Calculated properties

## Cd2Hg2STe3 (R3m), (11-20) surface, 6.7 Å film
PBEsol+D3(BJ) results
remark: doubtful: it includes the strain energy of another functional's geometry
surface energy: 0.49 J/m2

## (110)-oriented Au4Ag5 surface (I4/mmm), 6.1 Å thin film
PET-OMat-S (machine-learned potential) results
surface energy: 0.80 J/m2

## (110)-oriented ZrNbMn2 surface (P4/mmm), 8.7 Å thin film
GGA-PBEsol results
surface energy: 2.41 J/m2

## (10-10)-oriented ordered CaMg1.5Zn0.5 surface (P63/mmc), 15.9 Å thin film
GGA-PBEsol results
surface energy: 0.75 J/m2

## Sr2Pt3Zn6 (P-62m), (10-10) surface, 13.3 Å film
HSE results
remark: doubtful: it includes the strain energy of another functional's geometry
surface energy: 0.90 J/m2

## (110)-oriented ScAgZn2 surface (Fm-3m), 13.5 Å thin film
r²SCAN results
surface energy: 1.28 J/m2

## (110)-oriented Ti2FePtSb2 surface (I-42d), 4.3 Å thin film
MACE-MPA-0 (machine-learned potential) results
surface energy: 1.35 J/m2

## (100)-oriented SrYSb surface (I4/mmm), 9.5 Å thin film
GGA-PBEsol results
surface energy: 0.79 J/m2

## (10-10)-oriented Ru3CuAl2 surface (P-3m1), 14.5 Å thin film
HSE results
remark: doubtful: it includes the strain energy of another functional's geometry
surface energy: 2.28 J/m2

## (100)-oriented Zr4NbN4 surface (I4/m), 3.5 Å thin film
r²SCAN results
surface energy: 2.20 J/m2

## (100)-oriented Sr2CuO2ClBr surface (I4mm), 7.9 Å thin film
MACE-MPA-0 (machine-learned potential) results
surface energy: 0.63 J/m2

## (010)-oriented Fe3CoNi6 surface (P21/m), 6.0 Å thin film
PET-OMat-S (machine-learned potential) results
surface energy: 2.08 J/m2

## (010)-oriented VMo2 surface (Cmcm), 13.0 Å thin film
GAM results
remark: doubtful: it includes the strain energy of another functional's geometry
surface energy: 3.35 J/m2

## (110)-oriented Ra2Sn surface (Fm-3m), 9.0 Å thin film
PET-MAD-S 1.6 (machine-learned potential) results
surface energy: 0.40 J/m2

## (001)-oriented Zr2CoSi2 surface (C2/m), 8.2 Å thin film
MACE-MPA-0 (machine-learned potential) results
surface energy: 1.92 J/m2

## (110)-oriented Ni2CuAl3 surface (P4/mmm), 4.1 Å thin film
SevenNet-l3i5 (machine-learned potential) results
surface energy: 1.38 J/m2

## (100)-oriented NbZnGa surface (P4/nmm), 5.5 Å thin film
r2SCAN+SOC results
surface energy: 2.03 J/m2

## InAs (indium monoarsenide) (P42/mnm), (001) face, 10.8 Å thin film
r²SCAN results
surface energy: 0.54 J/m2
measured: InAs (F-43m): surface energy = 0.43 J/m² (single crystal, (110) face, indentation)

## (11-20)-oriented Hf4AuSnN2 surface (P-6m2), 6.5 Å thin film
HSE results
remark: doubtful: it includes the strain energy of another functional's geometry
surface energy: 1.77 J/m2

## (11-20)-oriented CaAl2Si2-type BaMg2As2 surface, 8.9 Å thin film
HSE results
surface energy: 0.70 J/m2

## La2O3 (lanthanum sesquioxide) (R-3c), (0001) face, 10.3 Å thin film
MACE-MPA-0 (machine-learned potential) results
surface energy: 0.98 J/m2

## NiAgCu2 (R-3m), (11-20) surface, 5.2 Å film
EAM (force field) results
surface energy: 1.42 J/m2

## TiNiCuAl (F-43m), (110) surface, 10.4 Å film
LDA results
remark: doubtful: it includes the strain energy of another functional's geometry
surface energy: 2.19 J/m2

## CoNiCu4 (P3m1), (11-20) surface, 6.2 Å film
r²SCAN results
remark: doubtful: it includes the strain energy of another functional's geometry
surface energy: 1.99 J/m2

## (110)-oriented Y2Sc2AlN5 surface (C2/m), 12.1 Å thin film
PET-OMAD-S (machine-learned potential) results
surface energy: 2.15 J/m2

## (11-20)-oriented Fe5Pt surface (R-3m), 3.9 Å thin film
r²SCAN results
remark: not the ground state
surface energy: 1.16 J/m2

## (100)-oriented BaPtGe3 surface (I4mm), 9.1 Å thin film
r²SCAN results
surface energy: 0.77 J/m2

## (11-20)-oriented CaLaPd2As2 surface (P-3m1), 8.6 Å thin film
r²SCAN results
surface energy: 1.22 J/m2

## RuB (ruthenium monoboride) (Immm), (100) face, 5.8 Å thin film
HSE results
remark: doubtful: it includes the strain energy of another functional's geometry
surface energy: 2.81 J/m2

## (110)-oriented FeCoPt surface (I4mm), 5.7 Å thin film
GGA-PBEsol results
surface energy: 2.54 J/m2

## (11-20)-oriented ordered Ba0.5Sr0.5AgZn surface (P-3m1), 4.6 Å thin film
GGA-PBEsol results
surface energy: 0.73 J/m2

## (11-20)-oriented Ca5ZnPb3 surface (P63/mcm), 9.4 Å thin film
vdW-DF3-opt1 results
remark: doubtful: it includes the strain energy of another functional's geometry
surface energy: 0.92 J/m2